First-principles data

## near-interface O vacancy with added NH, for a-HfO2 on a-In2O3, within non-crystalline In2O3, 1.3 Å from interface no. 1
DFT-r2SCAN results
remark: one site in one model; a nearby site is lower; a lower state of another sort isn't counted; a lower structure may be missing; the passivant doesn't stay bonded at the defect; the defect moves or rebonds away from this site; an unsure charge correction; its depth differs with its charge; not checked against measurements
energy needed to detach the bound NH as a free radical when the Fermi level lies at the conduction band minimum (CBM) of amorphous In2O3: 2.25 eV

## an O vacancy with added NH near the interface of amorphous La2O3 on amorphous SiO2, 0.5 Å into the amorphous La2O3 from interface 1
HISS results
remark: one site in one model; a nearby site is lower; a lower state of another sort isn't counted; a lower structure may be missing; the passivant doesn't stay bonded at the defect; includes a wider rearrangement of the stack; an unsure charge correction; its depth differs with its charge; not checked against measurements
energy cost of removing the bound NH as a free radical when ε_F lies at the valence band maximum (VBM) of amorphous La2O3: 13.03 eV

## V_O–NH complex near the Al2O3/Si(001) interface, a-Al2O3, 0.2 Å from interface 1 = upper Si(001) surface in contact with Al2O3
DFT-r2SCAN results
remark: one site in one model; not checked against measurements
BE relative to a free NH radical (positive = bound), charge state 0 initial and final: 5.53 eV
binding energy (positive if bound) relative to a free NH radical, Fermi level at the VBM of Si: 5.53 eV
binding energy relative to an isolated NH radical (positive if bound), E_F at the middle of the Si gap: 5.53 eV
E_bind (gas-phase NH radical reference, >0 = bound), E_F = E_CBM of Si: 5.53 eV

## sulfur vacancy with added NH near the interface of amorphous HfO2 on monolayer MoS2, within 1L MoS2, 1.5 Å away from interface no. 1
HISS results
remark: one site in one model; the passivant doesn't stay bonded at the defect; includes a wider rearrangement of the stack; not checked against measurements
BE relative to a free NH radical (positive = bound), charge state +1 initial and final: 6.88 eV
BE relative to a free NH radical (positive = bound), charge state 0 initial and final: 6.49 eV
binding energy (positive if bound) relative to a free NH radical (Fermi level at the VBM of monolayer MoS2): 6.96 eV
binding energy (positive if bound) relative to a free NH radical (Fermi level at mid-gap of monolayer MoS2): 6.49 eV
binding energy (positive if bound) relative to a free NH radical (Fermi level at the CBM of monolayer MoS2): 5.29 eV

## V_O+NH defect near the interface of orthorhombic-phase Hf0.5Zr0.5O2(100) on amorphous Al2O3, within non-crystalline Al2O3, 0.0 Å from interface no. 1
DFT-r2SCAN results
remark: one site in one model; a lower structure may be missing; not checked against measurements
binding energy (positive if bound) relative to a free NH radical (Fermi level at mid-gap of orthorhombic Hf0.5Zr0.5O2): 4.01 eV

## an O vacancy with added NH near the interface of amorphous HfO2 on amorphous SiO2, 0.3 Å into the amorphous HfO2 from interface 1
DFT-HSE06 results
remark: one site in one model; a lower structure may be missing; not checked against measurements
BE relative to a free NH radical (positive = bound), charge state +2 initial and final: 1.90 eV
energy cost of removing the bound NH as a free radical when ε_F lies at the valence band maximum (VBM) of amorphous HfO2: 1.90 eV
E_b(NH) (free-radical reference, E_F at mid-gap of a-HfO2, positive if bound): 5.25 eV

## near-interface O vacancy with added NH, for a-Al2O3 on a-SiO2, within non-crystalline Al2O3, 0.6 Å from interface no. 1
HISS results
remark: one site in one model; not checked against measurements
BE relative to a free NH radical (positive = bound), charge state +1 initial and final: 5.21 eV
BE relative to a free NH radical (positive = bound), charge state 0 initial and final: 6.10 eV
energy needed to detach the bound NH as a free radical when the Fermi level lies at the conduction band minimum (CBM) of amorphous Al2O3: 6.10 eV

## O vacancy with added NH near the interface of Al2SiO5 on GaN(0001), GaN(0001)/a-Al2SiO5, Ga face, interface 1, distance 0.8 Å into a-Al2SiO5
DFT-r2SCAN results
remark: one site in one model; a lower structure may be missing; not checked against measurements
BE relative to a free NH radical (positive = bound), charge state +2 initial and final: 2.96 eV
energy released on binding a free NH radical, E_F at the VBM of GaN: 2.96 eV
E_b relative to an isolated NH radical (positive if bound), E_F at midgap of GaN: 4.23 eV